Computed values

Si-substituted α-Ga2O3 (R-3c) ([Si] = 1.3×10²¹ cm⁻³, 3.12% of Ga sites), regularly spaced neutral dopants, constrained to the pristine r2SCAN cell, no SO coupling | LAK on r²SCAN geometries (remark: not checked against measurements) | EF − EC (rigid-band approximation, undoped host at the same electron concentration): 1.258 eV | density of states at EF with the host bands unperturbed and EF shifted to give the same electron concentration: 2e+21 per eV per cm³
α-Ga2O3 (R-3c) with Hf on 3.12% of the Ga sites (1.3×10²¹ cm⁻³), periodic array of neutral dopants, at the undoped r2SCAN lattice, no spin-orbit coupling | TASK on r²SCAN geometries (remark: not checked against measurements) | Fermi energy measured from the bottom of the conduction band in the dopant-free host with as many added electrons and a uniform neutralizing background: 1.214 eV
α-Ga2O3 (R-3c) with H on 2.08% of the O sites (1.3×10²¹ cm⁻³), periodic array of neutral dopants, at the undoped r2SCAN lattice, no spin-orbit coupling | r²SCAN (remark: not checked against measurements) | EF − EC (rigid-band approximation, undoped host at the same electron concentration): 1.280 eV | density of states at EF with the host bands unperturbed and EF shifted to give the same electron concentration: 2e+21 per eV per cm³
InAlP2 (P-4m2) with Si on 3.12% of the In sites (3.4×10²⁰ cm⁻³), ordered alloy, periodic array of neutral dopants, at the undoped r2SCAN lattice, no spin-orbit coupling | r²SCAN (remark: not checked against measurements; the sampled k-points may miss some valleys) | Fermi energy measured from the bottom of the conduction band in the dopant-free host with as many added electrons and a uniform neutralizing background: 0.182 eV
Ia-3 In2O3 with 4.8×10²⁰ Zr atoms/cm³ occupying 1.56% of the In positions, neutral dopants periodically arranged on sites of symmetry 2 with 6-fold oxygen coordination, undoped lattice constants from r2SCAN, SOC omitted | LAK on r²SCAN geometries (remark: not checked against measurements; another form is close in energy, and other methods may prefer it) | Fermi level position with respect to the conduction band edge (EF − Ec): 0.795 eV
WSe2 (2H polytype, P63/mmc) containing 6.7×10²⁰ Cl atoms per cm³ on 2.08% of its Se lattice sites, ordered uncharged dopants in a bulk layered crystal, r2SCAN+rVV10-optimized lattice of the undoped material, spin-orbit effects ignored | LAK on r²SCAN+rVV10 geometries (remark: not checked against measurements; the sampled k-points may miss some valleys) | Fermi energy measured from the bottom of the conduction band in the dopant-free host with as many added electrons and a uniform neutralizing background: 0.161 eV
3C-SiC (F-43m) containing 1.5×10²¹ cm⁻³ of substitutional Se_C (3.12% of the C sublattice), regularly spaced neutral dopants, constrained to the pristine r2SCAN cell, no SO coupling | HSE06 on r²SCAN geometries (remark: not checked against measurements) | EF − EC (rigid-band approximation, undoped host at the same electron concentration): 0.983 eV | density of states at EF with the host bands unperturbed and EF shifted to give the same electron concentration: 5.4e+21 per eV per cm³
P63mc phase of ZnO incorporating 2.6×10²¹ Mo atoms per cm³ in place of 6.25% of its Zn atoms, neutral dopants repeated periodically, r2SCAN lattice constants of the undoped host, site symmetry m (Cs), SOC neglected | r²SCAN (remark: not checked against measurements; another form is close in energy, and other methods may prefer it; the Fermi level is uncertain) | Fermi level position with respect to the conduction band edge (EF − Ec): 1.712 eV